Relaxed structures from a DFT study of NH2NH adsorbed on Ir(211) precovered with 1.8 CH2CHCH2 per nm²

They can include metastable forms and reference structures, such as a clean host or a free molecule. Learned potentials proposed many of the starting structures, and made any amorphous part.

A slab (C6H13Ir72N2), relaxed in rev-vdW-DF2 with the first 36 atoms held:
93
Lattice="10.5678 0 0 -2.1136 10.3543 0 0 0 25" pbc="T T F"
Ir 9.511 0.863 6
Ir 7.397 2.589 6
Ir 5.284 4.314 6
Ir 3.17 6.04 6
Ir 1.057 7.766 6
Ir -1.057 9.492 6
Ir 3.523 0 6.788
Ir 1.409 1.726 6.788
Ir -0.705 3.451 6.788
Ir 7.75 5.177 6.788
Ir 5.636 6.903 6.788
Ir 3.523 8.629 6.788
Ir 5.988 0.863 7.575
Ir 3.875 2.589 7.575
Ir 1.761 4.314 7.575
Ir -0.352 6.04 7.575
Ir 8.102 7.766 7.575
Ir 5.988 9.492 7.575
Ir 0 0 8.363
Ir 8.454 1.726 8.363
Ir 6.341 3.451 8.363
Ir 4.227 5.177 8.363
Ir 2.114 6.903 8.363
Ir 0 8.629 8.363
Ir 2.466 0.863 9.151
Ir 0.352 2.589 9.151
Ir 8.806 4.314 9.151
Ir 6.693 6.04 9.151
Ir 4.579 7.766 9.151
Ir 2.466 9.492 9.151
Ir 7.045 0 9.938
Ir 4.932 1.726 9.938
Ir 2.818 3.451 9.938
Ir 0.705 5.177 9.938
Ir -1.409 6.903 9.938
Ir 7.045 8.629 9.938
Ir 9.493 0.841 10.717
Ir 7.378 2.567 10.71
Ir 5.264 4.294 10.714
Ir 3.153 6.018 10.718
Ir 1.041 7.749 10.706
Ir -1.076 9.471 10.71
Ir 1.388 1.71 11.462
Ir 9.848 3.432 11.459
Ir 7.731 5.159 11.452
Ir 5.623 6.887 11.46
Ir 3.504 8.608 11.466
Ir 1.395 10.34 11.46
Ir 6.016 0.873 12.299
Ir 3.877 2.603 12.27
Ir 1.777 4.313 12.312
Ir -0.335 6.048 12.257
Ir 8.105 7.78 12.308
Ir 6 9.5 12.284
Ir 0.007 0.01 13.118
Ir 8.46 1.738 13.121
Ir 6.344 3.465 13.125
Ir 4.242 5.186 13.124
Ir 2.124 6.912 13.11
Ir 0.013 8.649 13.108
Ir 2.447 0.851 13.776
Ir 0.33 2.584 13.779
Ir 8.777 4.294 13.765
Ir 6.685 6.026 13.776
Ir 4.569 7.744 13.773
Ir 2.452 9.491 13.788
Ir 4.855 1.669 14.537
Ir 0.621 5.139 14.538
Ir 9.131 6.856 14.533
Ir 2.787 3.414 14.582
Ir 7.025 8.555 14.572
Ir 4.866 10.303 14.555
N 0.815 6.182 16.241
H 0.167 8.145 16.165
H 1.72 6.675 16.268
N -0.223 7.192 16.258
H 8.34 1.339 16.416
C 5.016 2.537 16.446
H 8.219 10.121 16.427
C 7.646 0.49 16.472
C 3.972 3.576 16.453
H 4.309 4.619 16.465
C 7.545 9.257 16.491
H 6.034 2.928 16.568
C 6.133 9.532 16.607
C 2.6 3.292 16.726
H 2.325 2.278 17.036
H 5.508 8.746 17.039
H 6.781 0.676 17.115
H 4.812 1.706 17.143
H 1.956 4.083 17.116
H -0.758 7.113 17.131
H 7.915 8.44 17.119

A slab (C6H13Ir72N2), relaxed in rev-vdW-DF2 with the first 36 atoms held:
93
Lattice="10.5678 0 0 -2.1136 10.3543 0 0 0 25" pbc="T T F"
Ir 9.511 0.863 6
Ir 7.397 2.589 6
Ir 5.284 4.314 6
Ir 3.17 6.04 6
Ir 1.057 7.766 6
Ir -1.057 9.492 6
Ir 3.523 0 6.788
Ir 1.409 1.726 6.788
Ir -0.705 3.451 6.788
Ir 7.75 5.177 6.788
Ir 5.636 6.903 6.788
Ir 3.523 8.629 6.788
Ir 5.988 0.863 7.575
Ir 3.875 2.589 7.575
Ir 1.761 4.314 7.575
Ir -0.352 6.04 7.575
Ir 8.102 7.766 7.575
Ir 5.988 9.492 7.575
Ir 0 0 8.363
Ir 8.454 1.726 8.363
Ir 6.341 3.451 8.363
Ir 4.227 5.177 8.363
Ir 2.114 6.903 8.363
Ir 0 8.629 8.363
Ir 2.466 0.863 9.151
Ir 0.352 2.589 9.151
Ir 8.806 4.314 9.151
Ir 6.693 6.04 9.151
Ir 4.579 7.766 9.151
Ir 2.466 9.492 9.151
Ir 7.045 0 9.938
Ir 4.932 1.726 9.938
Ir 2.818 3.451 9.938
Ir 0.705 5.177 9.938
Ir -1.409 6.903 9.938
Ir 7.045 8.629 9.938
Ir 9.492 0.841 10.715
Ir 7.381 2.568 10.713
Ir 5.272 4.298 10.712
Ir 3.155 6.02 10.719
Ir 1.041 7.741 10.714
Ir -1.073 9.469 10.709
Ir 1.393 1.708 11.461
Ir 9.853 3.43 11.463
Ir 7.74 5.161 11.459
Ir 5.622 6.885 11.462
Ir 3.51 8.612 11.459
Ir 1.394 10.332 11.458
Ir 6.003 0.875 12.305
Ir 3.88 2.602 12.257
Ir 1.763 4.331 12.308
Ir -0.331 6.041 12.275
Ir 8.109 7.795 12.3
Ir 5.986 9.511 12.283
Ir 0.003 0.004 13.122
Ir 8.466 1.74 13.122
Ir 6.357 3.468 13.126
Ir 4.236 5.189 13.127
Ir 2.124 6.918 13.126
Ir 0.009 8.63 13.122
Ir 2.435 0.816 13.764
Ir 0.347 2.56 13.774
Ir 8.805 4.294 13.776
Ir 6.697 6.028 13.784
Ir 4.561 7.75 13.773
Ir 2.456 9.476 13.773
Ir 4.867 1.678 14.532
Ir 2.793 3.355 14.538
Ir 9.116 6.812 14.539
Ir 6.989 8.553 14.55
Ir 0.702 5.128 14.589
Ir 4.86 10.339 14.577
N 4.041 2.76 16.107
H 5.481 4.131 16.106
H 8.339 1.517 16.339
C 0.581 6.405 16.433
H 1.497 7.004 16.38
H 8.049 10.116 16.45
C 7.58 0.737 16.467
C -0.689 7.144 16.466
C 7.304 9.309 16.483
H -0.572 8.225 16.618
C 5.919 9.738 16.619
C 0.692 5.015 16.738
H 3.574 2.172 16.803
N 4.876 3.692 16.814
H 6.707 1.051 17.046
H -0.19 4.478 17.103
H 1.642 4.641 17.127
H 9.128 6.712 17.149
H 7.597 8.48 17.137
H 5.227 9.019 17.066
H 4.277 4.441 17.188

A slab (C6H13Ir72N2), relaxed in rev-vdW-DF2 with the first 36 atoms held:
93
Lattice="10.5678 0 0 -2.1136 10.3543 0 0 0 25" pbc="T T F"
Ir 9.511 0.863 6
Ir 7.397 2.589 6
Ir 5.284 4.314 6
Ir 3.17 6.04 6
Ir 1.057 7.766 6
Ir -1.057 9.492 6
Ir 3.523 0 6.788
Ir 1.409 1.726 6.788
Ir -0.705 3.451 6.788
Ir 7.75 5.177 6.788
Ir 5.636 6.903 6.788
Ir 3.523 8.629 6.788
Ir 5.988 0.863 7.575
Ir 3.875 2.589 7.575
Ir 1.761 4.314 7.575
Ir -0.352 6.04 7.575
Ir 8.102 7.766 7.575
Ir 5.988 9.492 7.575
Ir 0 0 8.363
Ir 8.454 1.726 8.363
Ir 6.341 3.451 8.363
Ir 4.227 5.177 8.363
Ir 2.114 6.903 8.363
Ir 0 8.629 8.363
Ir 2.466 0.863 9.151
Ir 0.352 2.589 9.151
Ir 8.806 4.314 9.151
Ir 6.693 6.04 9.151
Ir 4.579 7.766 9.151
Ir 2.466 9.492 9.151
Ir 7.045 0 9.938
Ir 4.932 1.726 9.938
Ir 2.818 3.451 9.938
Ir 0.705 5.177 9.938
Ir -1.409 6.903 9.938
Ir 7.045 8.629 9.938
Ir 9.49 0.842 10.715
Ir 7.381 2.569 10.718
Ir 5.271 4.299 10.717
Ir 3.155 6.02 10.719
Ir 1.041 7.741 10.714
Ir -1.073 9.471 10.706
Ir 1.39 1.708 11.46
Ir 9.853 3.432 11.463
Ir 7.737 5.161 11.461
Ir 5.623 6.887 11.462
Ir 3.507 8.615 11.461
Ir 1.396 10.333 11.459
Ir 6.001 0.87 12.312
Ir 3.885 2.602 12.263
Ir 1.764 4.333 12.309
Ir -0.335 6.041 12.277
Ir 8.121 7.789 12.283
Ir 5.987 9.51 12.277
Ir 0 0 13.12
Ir 8.469 1.739 13.127
Ir 6.358 3.467 13.131
Ir 4.237 5.199 13.129
Ir 2.124 6.919 13.129
Ir 0.001 8.629 13.12
Ir 2.428 0.817 13.763
Ir 0.345 2.559 13.774
Ir 8.805 4.293 13.778
Ir 6.698 6.045 13.785
Ir 4.559 7.765 13.78
Ir 2.44 9.472 13.771
Ir 4.853 1.674 14.53
Ir 2.791 3.358 14.541
Ir 9.109 6.813 14.54
Ir 6.969 8.559 14.544
Ir 0.7 5.126 14.591
Ir 4.881 10.348 14.589
N 4.029 2.75 16.113
H 5.468 4.121 16.116
H 8.833 1.083 16.287
C 8.352 0.107 16.414
C 0.554 6.416 16.435
H 1.471 7.013 16.378
C -0.713 7.16 16.468
C 7.135 9.304 16.497
H -0.586 8.241 16.611
C 6.962 0.084 16.738
C 0.667 5.026 16.74
H 8.184 9.567 16.688
H 3.559 2.16 16.805
N 4.873 3.669 16.825
H 6.502 1.015 17.081
H -0.215 4.488 17.101
H 1.616 4.656 17.135
H 4.28 4.409 17.224
H 9.099 6.743 17.153
H 6.785 8.498 17.161
H 4.418 9.526 17.163
